We ran DFT-PBEsol on C substituting for Si at the (103)[010] symmetric tilt grain boundary in C11b WSi2 (one solute atom per 1.00 nm²) (remark: not checked against measurements; the solute relaxes over 1 Å off that site) and found that its segregation energy at the most stable site, relative to a substitutional site in bulk WSi₂ (negative = favorable segregation) is -0.90 eV.